First-principles data

bare Mo(110), surface Mo atom (bonded to H and 10 Mo, and to C and Si of the adsorbate; 0.1 Å above the adsorbate-free surface's top heavy atom; one of 2 alike) beside the adsorbed product of the step SiMe3(NMe2) → SiMe3* + NMe2*, coverage 0.89 per nm² by r2SCAN+rVV10 (remark: the product may have lower forms) -> bonded Mo–H distance 2.13 Å, minimum bond distance r_min(Mo–Mo) 2.72 Å, max. Mo-Mo bond distance 3.18 Å, Mo–C bond length to the adsorbate 2.65 Å, Mo–Si bond length to the adsorbate 2.77 Å